Calculated properties

According to r²SCAN, PtTiSi [F-43m] has a volume of 16.9 Å³/atom.
According to SevenNet-0 (machine-learned potential), Cu2Sc2Ba3O5Te2 [I4/mmm] (remark: without LO-TO splitting) has a highest zone-center phonon of 630 cm-1.
According to LDA, ordered Zr2.5Ti0.5Si2 [P4/m] has a density of states within about 0.2 eV of the Fermi level of 0.839 states/eV per atom.
According to mTASK, BaB2C2 [I4/mcm] has a theoretical band gap of 0.58 eV.